Relaxed structures from a DFT study of interstitial Li at the Ga core of the perfect 60° dislocation in GaAs (F-43m)

They can include metastable forms and reference structures, such as a clean host or a free molecule. Learned potentials proposed many of the starting structures, and made any amorphous part.

The defect in the dipole's cell (As288Ga288Li, charge -2, net moment 1 μB), relaxed in r2SCAN:
577
Lattice="18.9511 -19.7375 -0.8986 22.6495 19.7375 0.508 0 0 16.0337" pbc="T T T"
As 24.778 -0.433 -0.197
As 23.01 -3.713 0.017
Ga 18.335 -2.884 0.003
Ga 25.315 -2.863 0.02
Ga 23.175 -6.173 0.143
As 16.099 -3.759 0.088
As 20.644 -16.858 0.199
Ga 23.023 -16.024 0.201
As 23.187 -13.557 0.233
As 25.607 -10.269 0.231
Ga 20.919 -9.457 0.221
As 20.868 -6.997 0.164
As 27.96 -6.906 0.207
Ga 16.263 -6.201 0.223
As 30.35 -3.399 0.181
Ga 16.111 -16.048 0.254
As 16.269 -13.592 0.32
Ga 25.552 -12.76 0.251
Ga 18.569 -12.748 0.261
As 18.616 -10.292 0.265
Ga 27.953 -9.423 0.271
Ga 30.303 -5.949 0.27
Ga 14.061 -9.491 0.384
As 14.009 -7.067 0.389
Ga 11.647 -3.025 0.414
Ga 32.926 -2.711 0.442
As 11.141 -0.65 0.385
As 11.78 -10.298 0.511
Ga 9.473 -6.376 0.621
As 40.44 -0.436 0.631
As 33.608 -0.324 0.562
Ga 35.966 0.415 0.623
As 7.161 -7.055 0.728
As 9.472 -3.992 0.742
As 36.462 2.851 0.82
Ga 5.176 -2.855 0.873
Ga 1.205 0.441 1.032
Ga 32.108 3.95 1.011
Ga 34.43 7.03 0.955
As 5.722 -0.439 1.068
Ga 8.143 0.331 1.065
Ga 30.272 0.869 1.081
As 8.825 2.746 1.137
As 32.121 6.347 1.063
Ga 29.811 10.272 1.173
As 29.832 3.249 1.328
Ga 11.358 3.455 1.268
As 11.314 6.007 1.253
Ga 13.651 6.931 1.331
Ga 27.551 7.088 1.311
As 13.656 9.452 1.275
As 27.512 9.509 1.297
Ga 16.003 10.274 1.344
As 16.065 12.759 1.334
Ga 25.329 13.598 1.345
As 18.403 6.147 1.419
As 25.307 6.184 1.389
Ga 20.711 6.977 1.422
As 20.668 9.439 1.383
Ga 22.973 10.277 1.364
As 23.029 12.736 1.379
Ga 18.426 13.557 1.384
As 18.628 16.02 1.43
As 25.508 16.048 1.414
Ga 21.001 16.864 1.449
As 14.443 -0.547 1.549
As 16.249 2.833 1.474
As 23.215 2.862 1.548
Ga 18.554 3.682 1.511
Ga 25.462 3.732 1.454
Ga 16.671 0.383 1.676
As 21.352 -0.443 1.776
As 28.258 -0.3 1.847
Ga 23.608 0.419 1.77
As 19.516 -3.721 2.029
Ga 21.793 -2.885 1.993
As 26.607 -3.641 2.066
Ga 14.931 -2.935 2.074
Ga 28.945 -2.702 2.106
As 17.2 -16.887 2.245
Ga 19.531 -16.026 2.213
Ga 22.034 -12.734 2.238
As 22.09 -10.269 2.227
Ga 24.42 -9.448 2.224
As 17.414 -7.022 2.228
As 24.388 -6.974 2.162
Ga 19.692 -6.177 2.161
Ga 26.715 -6.117 2.185
As 19.705 -13.566 2.257
Ga 15.16 -12.75 2.338
As 29.117 -10.31 2.294
Ga 17.472 -9.47 2.274
As 31.476 -6.876 2.3
As 15.189 -10.311 2.372
Ga 12.867 -6.274 2.411
Ga 33.858 -6.117 2.432
As 12.749 -3.86 2.398
Ga 10.633 -9.533 2.54
As 34.024 -3.641 2.466
Ga 36.458 -2.866 2.541
Ga 32.384 0.687 2.464
As 10.611 -7.132 2.598
As 37.005 -0.44 2.635
Ga 39.372 0.413 2.652
Ga 6.075 -6.208 2.756
Ga 8.465 -3.096 2.789
Ga 35.414 3.752 2.837
As 6.163 -3.776 2.852
As 35.521 6.184 2.934
As 2.287 -0.413 3.028
As 33.136 3.008 2.958
As 9.057 -0.728 3.092
Ga 4.66 0.438 3.067
As 5.207 2.867 3.101
Ga 7.654 3.623 3.135
Ga 30.985 7.097 3.102
As 7.759 6.116 3.161
Ga 10.138 6.899 3.235
As 30.96 9.505 3.155
As 12.667 2.706 3.313
As 28.696 6.337 3.317
Ga 12.487 10.334 3.257
Ga 26.383 10.326 3.304
As 26.421 12.758 3.335
Ga 13.149 0.234 3.432
Ga 14.987 3.637 3.434
Ga 28.766 3.926 3.381
As 14.877 6.124 3.361
As 21.876 6.157 3.436
Ga 17.207 6.964 3.407
Ga 24.158 7 3.392
As 17.18 9.44 3.359
As 24.109 9.453 3.364
Ga 19.51 10.26 3.384
As 19.575 12.724 3.386
Ga 21.903 13.562 3.39
As 22.107 16.02 3.442
Ga 24.439 16.892 3.433
As 19.762 2.854 3.543
As 26.585 2.934 3.499
Ga 22.039 3.7 3.529
As 17.886 -0.452 3.731
Ga 20.144 0.405 3.732
As 24.803 -0.434 3.828
Ga 27.011 0.511 3.781
Li 29.937 0.786 3.831
As 23.015 -3.708 4.027
Ga 18.331 -2.887 4.011
Ga 25.326 -2.869 4.034
As 16.096 -3.763 4.096
As 20.649 -16.857 4.208
Ga 23.026 -16.023 4.209
As 23.188 -13.556 4.241
As 25.606 -10.27 4.239
Ga 20.921 -9.456 4.229
As 20.87 -6.995 4.172
As 27.957 -6.91 4.214
Ga 16.26 -6.205 4.232
Ga 23.178 -6.171 4.151
As 30.334 -3.42 4.183
Ga 16.102 -16.049 4.26
As 16.265 -13.592 4.327
Ga 25.552 -12.76 4.259
Ga 18.567 -12.749 4.268
As 18.617 -10.292 4.273
Ga 27.952 -9.426 4.279
Ga 30.3 -5.969 4.272
Ga 14.056 -9.499 4.392
As 14.005 -7.073 4.397
Ga 11.647 -3.024 4.423
As 11.143 -0.649 4.395
As 11.773 -10.314 4.519
Ga 32.882 -2.718 4.452
As 33.438 -0.286 4.508
Ga 9.473 -6.374 4.63
As 40.466 -0.443 4.636
Ga 35.881 0.434 4.615
As 7.161 -7.051 4.736
As 9.473 -3.99 4.751
As 36.44 2.859 4.824
Ga 5.176 -2.856 4.881
Ga 1.222 0.443 5.038
Ga 32.113 3.904 5.008
Ga 34.422 7.01 4.965
As 5.721 -0.439 5.074
Ga 8.142 0.329 5.072
As 8.824 2.745 5.145
As 32.113 6.309 5.075
Ga 29.81 10.276 5.181
As 29.91 3.005 5.347
Ga 11.357 3.454 5.277
As 11.314 6.006 5.261
Ga 13.65 6.929 5.34
Ga 27.536 7.12 5.306
As 13.655 9.45 5.283
As 27.505 9.532 5.298
As 16.07 12.753 5.34
As 18.404 6.147 5.428
As 25.302 6.188 5.4
Ga 20.712 6.976 5.434
As 20.669 9.439 5.392
Ga 16.004 10.27 5.353
Ga 22.974 10.277 5.373
As 23.029 12.735 5.388
Ga 18.43 13.552 5.391
Ga 25.331 13.593 5.358
As 18.638 16.013 5.435
As 25.509 16.045 5.423
As 16.251 2.833 5.484
Ga 18.556 3.682 5.521
Ga 25.438 3.737 5.493
Ga 21.009 16.859 5.455
As 14.444 -0.547 5.56
As 23.197 2.862 5.557
Ga 16.672 0.383 5.69
As 21.34 -0.446 5.777
Ga 23.591 0.419 5.777
As 28.323 -0.34 5.852
As 19.515 -3.722 6.037
Ga 21.792 -2.886 6.002
As 26.608 -3.65 6.081
Ga 14.931 -2.935 6.083
Ga 28.961 -2.753 6.135
As 17.196 -16.885 6.249
Ga 19.53 -16.025 6.218
Ga 22.033 -12.735 6.246
As 22.089 -10.269 6.236
Ga 24.42 -9.45 6.233
As 17.415 -7.021 6.236
As 24.387 -6.976 6.171
Ga 19.692 -6.177 6.169
Ga 26.716 -6.126 6.197
As 19.704 -13.566 6.265
Ga 15.168 -12.743 6.349
As 29.118 -10.309 6.303
Ga 17.474 -9.468 6.282
As 31.477 -6.874 6.309
As 15.192 -10.306 6.381
Ga 12.867 -6.276 6.419
Ga 33.861 -6.118 6.432
As 12.75 -3.861 6.407
Ga 10.632 -9.535 6.547
As 34.036 -3.64 6.452
Ga 36.469 -2.862 6.538
As 10.611 -7.133 6.605
As 37.005 -0.434 6.597
Ga 39.376 0.415 6.632
Ga 32.711 0.68 6.656
Ga 30.266 0.85 6.746
Ga 6.074 -6.211 6.767
Ga 8.464 -3.097 6.798
As 6.162 -3.778 6.861
Ga 35.45 3.769 6.865
As 35.53 6.197 6.95
As 2.295 -0.412 7.036
As 33.162 3.067 6.996
As 9.054 -0.729 7.101
Ga 4.665 0.438 7.075
As 5.21 2.868 7.109
Ga 7.655 3.624 7.144
Ga 30.984 7.095 7.104
As 7.76 6.117 7.169
Ga 10.139 6.899 7.244
As 30.96 9.503 7.159
As 12.666 2.705 7.321
Ga 28.755 3.941 7.299
As 28.69 6.343 7.278
Ga 12.488 10.334 7.266
Ga 26.388 10.312 7.325
Ga 13.145 0.233 7.441
Ga 14.986 3.636 7.442
As 14.875 6.123 7.37
As 21.88 6.155 7.448
Ga 17.206 6.962 7.416
Ga 24.161 7.003 7.406
As 17.18 9.437 7.367
As 24.109 9.455 7.376
Ga 19.51 10.258 7.393
As 19.576 12.722 7.395
As 26.422 12.749 7.35
Ga 21.904 13.561 7.399
Ga 24.44 16.895 7.44
As 26.602 2.893 7.486
Ga 22.041 3.697 7.548
As 22.109 16.019 7.451
As 19.763 2.854 7.556
As 17.895 -0.449 7.743
Ga 20.156 0.406 7.747
As 24.781 -0.441 7.813
Ga 27.013 0.45 7.787
As 23.011 -3.714 8.036
Ga 18.334 -2.884 8.021
Ga 25.319 -2.87 8.044
As 16.098 -3.76 8.105
As 20.648 -16.857 8.214
Ga 23.025 -16.023 8.216
As 23.189 -13.556 8.249
As 25.607 -10.269 8.248
Ga 20.92 -9.456 8.238
As 20.868 -6.997 8.181
As 27.963 -6.907 8.225
Ga 16.262 -6.201 8.241
Ga 23.176 -6.174 8.16
As 30.361 -3.412 8.202
Ga 16.114 -16.046 8.274
As 16.269 -13.59 8.338
Ga 25.553 -12.76 8.267
Ga 18.57 -12.747 8.278
As 18.617 -10.291 8.282
Ga 27.955 -9.424 8.288
Ga 30.309 -5.963 8.286
Ga 14.061 -9.491 8.402
As 14.008 -7.067 8.406
Ga 11.645 -3.027 8.431
As 11.14 -0.652 8.403
As 11.779 -10.298 8.529
Ga 32.944 -2.732 8.459
Ga 9.472 -6.379 8.638
As 40.46 -0.438 8.632
As 33.666 -0.348 8.618
Ga 36.018 0.415 8.644
As 7.16 -7.06 8.745
As 9.471 -3.994 8.759
As 36.463 2.855 8.845
Ga 5.175 -2.854 8.889
Ga 1.218 0.442 9.04
Ga 32.109 3.96 9.049
Ga 34.432 7.031 8.978
As 5.721 -0.438 9.084
Ga 8.142 0.331 9.082
As 32.12 6.354 9.088
As 8.824 2.745 9.154
Ga 29.811 10.265 9.191
As 29.841 3.226 9.325
Ga 11.357 3.454 9.286
As 11.314 6.006 9.27
Ga 13.65 6.929 9.348
Ga 27.565 7.058 9.328
As 13.656 9.45 9.292
As 27.518 9.487 9.31
As 16.069 12.753 9.344
As 18.402 6.147 9.437
As 25.312 6.176 9.406
Ga 20.71 6.977 9.442
As 20.667 9.439 9.401
Ga 16.004 10.269 9.358
Ga 22.972 10.278 9.383
As 23.028 12.736 9.397
Ga 18.428 13.554 9.397
Ga 25.328 13.6 9.363
As 18.637 16.016 9.439
As 25.507 16.05 9.431
Ga 30.316 0.857 9.451
As 16.249 2.833 9.492
Ga 18.554 3.682 9.531
Ga 25.47 3.725 9.487
Ga 21.009 16.863 9.462
As 14.442 -0.548 9.567
As 23.221 2.856 9.566
Ga 16.669 0.383 9.696
As 21.365 -0.441 9.792
As 28.262 -0.33 9.828
Ga 23.63 0.414 9.8
As 19.517 -3.72 10.046
Ga 21.794 -2.883 10.012
As 26.609 -3.646 10.088
Ga 14.93 -2.935 10.091
Ga 28.955 -2.722 10.125
Ga 19.537 -16.023 10.229
As 22.09 -10.268 10.245
Ga 24.421 -9.448 10.242
As 17.415 -7.022 10.245
As 24.389 -6.974 10.18
Ga 19.693 -6.176 10.178
Ga 26.716 -6.121 10.205
As 17.209 -16.885 10.261
As 19.708 -13.565 10.274
Ga 22.036 -12.733 10.255
As 29.117 -10.311 10.312
Ga 17.472 -9.47 10.292
As 31.477 -6.879 10.32
Ga 15.16 -12.75 10.358
As 15.19 -10.311 10.39
Ga 12.866 -6.275 10.429
Ga 33.863 -6.132 10.443
As 12.749 -3.861 10.415
As 34.044 -3.662 10.475
Ga 32.499 0.676 10.544
Ga 10.631 -9.535 10.559
As 10.61 -7.133 10.615
Ga 36.477 -2.872 10.553
As 37.072 -0.454 10.635
Ga 39.416 0.412 10.656
Ga 6.074 -6.21 10.772
Ga 8.464 -3.096 10.806
As 6.162 -3.776 10.868
Ga 35.411 3.752 10.868
As 2.286 -0.411 11.045
As 33.127 3.025 11.001
As 35.521 6.184 10.957
As 9.055 -0.728 11.109
Ga 4.659 0.438 11.084
As 5.207 2.867 11.118
Ga 30.982 7.094 11.131
Ga 7.653 3.623 11.152
As 7.759 6.116 11.178
As 30.959 9.502 11.174
As 12.666 2.706 11.33
As 28.707 6.293 11.328
Ga 10.138 6.898 11.252
Ga 12.487 10.332 11.274
Ga 26.386 10.319 11.314
As 26.421 12.753 11.349
Ga 13.147 0.234 11.449
Ga 28.791 3.867 11.433
As 14.876 6.124 11.379
Ga 17.206 6.964 11.424
Ga 24.163 6.995 11.411
As 17.179 9.44 11.377
As 24.111 9.45 11.379
Ga 19.509 10.26 11.401
As 19.574 12.725 11.403
Ga 21.902 13.564 11.407
As 26.601 2.907 11.515
Ga 14.987 3.637 11.451
Ga 22.047 3.697 11.548
As 21.88 6.155 11.452
As 22.106 16.022 11.46
Ga 24.438 16.895 11.45
As 19.767 2.854 11.56
As 17.891 -0.45 11.746
Ga 20.151 0.405 11.748
As 24.859 -0.418 11.839
Ga 27.111 0.497 11.818
As 23.018 -3.705 12.043
Ga 18.332 -2.885 12.028
As 16.096 -3.762 12.113
Ga 25.328 -2.858 12.053
As 20.651 -16.856 12.226
Ga 23.026 -16.023 12.227
Ga 20.921 -9.454 12.246
As 20.871 -6.994 12.189
As 27.959 -6.909 12.233
Ga 16.26 -6.204 12.249
Ga 23.179 -6.168 12.168
As 30.344 -3.414 12.202
Ga 16.105 -16.049 12.275
As 16.268 -13.592 12.344
As 23.189 -13.556 12.258
Ga 25.552 -12.76 12.276
Ga 18.569 -12.748 12.285
As 18.618 -10.291 12.29
As 25.607 -10.27 12.256
Ga 27.953 -9.424 12.296
Ga 30.303 -5.959 12.29
Ga 14.055 -9.499 12.41
As 14.006 -7.073 12.414
Ga 11.647 -3.024 12.44
As 11.141 -0.649 12.412
As 11.774 -10.313 12.537
Ga 32.91 -2.735 12.456
As 33.578 -0.34 12.494
Ga 9.473 -6.374 12.646
Ga 35.956 0.418 12.606
As 40.472 -0.442 12.661
As 7.16 -7.05 12.752
As 9.473 -3.99 12.768
As 36.449 2.854 12.843
Ga 5.174 -2.856 12.898
Ga 34.418 7.01 12.987
As 5.716 -0.439 13.092
Ga 8.139 0.33 13.09
Ga 1.224 0.443 13.059
Ga 32.083 3.899 13.067
As 32.111 6.307 13.101
As 8.823 2.745 13.163
Ga 29.809 10.278 13.198
Ga 11.356 3.454 13.294
As 11.313 6.007 13.278
Ga 27.543 7.11 13.311
As 13.655 9.451 13.302
As 27.507 9.525 13.306
As 29.887 3.004 13.417
As 18.405 6.149 13.445
As 25.309 6.179 13.413
Ga 13.649 6.931 13.358
Ga 20.713 6.977 13.449
As 20.669 9.44 13.408
Ga 16.004 10.27 13.371
Ga 22.975 10.278 13.388
As 23.028 12.736 13.404
As 16.068 12.752 13.36
Ga 18.428 13.552 13.409
Ga 25.331 13.592 13.371
As 25.507 16.045 13.44
As 16.252 2.834 13.5
Ga 18.558 3.682 13.536
Ga 25.46 3.724 13.513
As 18.639 16.012 13.457
Ga 21.01 16.861 13.474
As 14.445 -0.546 13.575
As 23.211 2.859 13.572
Ga 16.674 0.384 13.704
As 21.355 -0.443 13.788
Ga 23.615 0.415 13.781
As 28.315 -0.343 13.878
Ga 21.793 -2.884 14.017
As 19.516 -3.721 14.053
As 26.604 -3.655 14.096
Ga 14.932 -2.933 14.099
Ga 28.95 -2.735 14.141
Ga 19.529 -16.027 14.236
Ga 24.418 -9.451 14.25
As 24.384 -6.979 14.188
Ga 19.693 -6.175 14.185
Ga 26.71 -6.125 14.213
As 17.197 -16.887 14.266
As 19.704 -13.568 14.282
Ga 22.032 -12.736 14.263
As 22.088 -10.271 14.253
As 29.117 -10.308 14.32
Ga 17.474 -9.468 14.299
As 17.416 -7.02 14.253
As 31.474 -6.869 14.329
Ga 15.167 -12.744 14.365
As 15.193 -10.307 14.398
Ga 12.868 -6.273 14.436
As 12.751 -3.859 14.423
Ga 33.858 -6.116 14.453
As 34.032 -3.641 14.478
Ga 32.674 0.617 14.538
Ga 10.634 -9.529 14.564
As 10.612 -7.129 14.622
Ga 36.464 -2.861 14.559
As 37.006 -0.436 14.628
Ga 30.315 0.793 14.579
Ga 39.372 0.412 14.657
Ga 6.074 -6.21 14.782
Ga 8.464 -3.096 14.815
As 6.162 -3.777 14.877
Ga 35.43 3.762 14.879
As 33.166 3.014 15.011
As 35.532 6.191 14.965
As 9.054 -0.729 15.117
As 2.289 -0.412 15.061
Ga 4.661 0.438 15.096
As 5.208 2.867 15.128
Ga 30.978 7.106 15.122
Ga 7.654 3.624 15.161
As 7.76 6.116 15.187
As 30.962 9.513 15.177
As 12.667 2.706 15.337
Ga 28.773 3.985 15.331
As 28.678 6.379 15.307
Ga 10.138 6.9 15.261
Ga 12.486 10.339 15.284
Ga 26.389 10.312 15.334
As 14.876 6.124 15.386
Ga 17.207 6.964 15.433
Ga 24.164 7.002 15.415
As 17.18 9.44 15.386
As 24.11 9.454 15.389
Ga 19.51 10.26 15.41
As 19.574 12.725 15.414
As 26.423 12.748 15.363
Ga 21.903 13.562 15.417
Ga 13.147 0.234 15.456
As 26.623 2.903 15.512
Ga 14.987 3.637 15.458
As 21.882 6.155 15.461
As 22.106 16.02 15.472
Ga 24.438 16.894 15.458
As 19.765 2.855 15.57
Ga 22.044 3.696 15.557
As 17.897 -0.448 15.756
Ga 20.16 0.407 15.756
Ga 27.016 0.449 15.793
